First-principles data

Compound; Case; Method; Remark; (+3/+2) charge transition level above the a-InGaZnO4 VBM [eV]
O vacancy with added N near the amorphous SiO2/amorphous InGaZnO4 interface; 0.3 Å from interface 1 on the amorphous SiO2 side; TASK; "one site in one model; a metastable level in HSE06; the defect moves or rebonds away from this site; includes a wider rearrangement of the stack; the same calculation in HSE06 missed its lab check"; 1.36